DFT results

| formula | space group | method | result |
|---|---|---|---|
| AlFe₂Ge₂ | P4̄c2 | r2SCAN | max. atomic moment 2.14 μ_B; μ_0M_s 0.07 T; magnitude of the spin polarisation of the Fermi-level density of states 13 % |
| Ba2AuP | Pmc21 | r2SCAN+rVV10 | crystal density 6.68 g/cm³; cohesive energy 3.94 eV/atom; D(EF) 0.058 per eV per atom |
| TbBeGeH | P4/nmm | r2SCAN | K0 93 GPa |
| Os₂CoBa₄O₁₂ | R3̄m | r2SCAN, with independent particles | 248 nm k value of the film 0.43; n (film, λ = 248 nm) 1.65 |